First-principles data

formula  system  functional  remark  result
bare TiN(100)  reaction C3H7Cl2Si* + H2 → C3H8Cl2Si + H* at a full inhibitor layer of trichloro(propyl)silane (bound by Si(nPr)Cl3 → SiC3H7Cl2* + Cl*; 1.7 per nm²), 1.78 nm² cell  r2SCAN+rVV10  -  dTS(H–Si) of the bond formed in the reaction 1.68 angstrom; H-H separation in the transition state, bond broken in the reaction 1.26 angstrom; shorter of the two scissile chlorine–titanium bond distances at the transition state 2.74 angstrom; chlorine–titanium distance in the transition state for the longer of the two such bonds broken in the reaction 2.74 angstrom; lower bound on ν_imag of the transition state 1104 1/cm; zero-point correction to the TS energy referenced to the separated reactants 0.04 eV
hydroxylated monoclinic HfO₂(1̄11) slab with a terminal OH density of 2.3 nm⁻² and a bridging OH density of 2.3 nm⁻²  HfCl4 adsorbed on a full inhibitor layer of aniline (bound by aniline + OH* → C6H6N* + H2O; 4.6 per nm²), less one molecule per cell,, 1.31 nm² cell  optB88-vdW//r2SCAN+rVV10  not checked against measurements  adsorption energy for molecular (undissociated) adsorption, negative if favorable -0.75 eV
bare W(110) surface  reaction Hf(NMe2)4 → C8H23HfN4* + H* (by C-H scission; Hf(NMe2)4 = tetrakis(dimethylamido)hafnium) at a full inhibitor layer of butyltrihydroxysilane (bound by Si(nBu)(OH)3 → SiC4H11O3* + ½ H2; 5.4 per nm²), 1.48 nm² cell  optB88-vdW//r2SCAN+rVV10  not checked against measurements; from a constrained structure, not a true saddle; includes a rearrangement of the surface; other bonds change too; the inhibitors move aside, over an unknown barrier  ΔE‡ relative to the separated reactants 7.88 eV; ETS − EIS, with the adsorbed state as initial state (IS) 8.65 eV; ΔETS, inhibited minus uninhibited surface, each at its best site 10.80 eV
methylated a-SiO₂ representing SiOCH, with surface densities of 2.8 nm⁻² for Si-CH₃ and 1.4 nm⁻² for OH  TiI4 adsorbed on a full inhibitor layer of (dimethylamino)trimethylsilane (bound by SiMe3(NMe2) + H* → SiC3H9* + C2H7N; 0.7 per nm²), 1.45 nm² cell  transition-state theory on r2SCAN+rVV10  not checked against measurements; one patch of a glass that a learned potential made; the slab may have a lower form; with estimated vibrations  log10 of the molecular desorption rate constant in s⁻¹ at 250 °C 12.9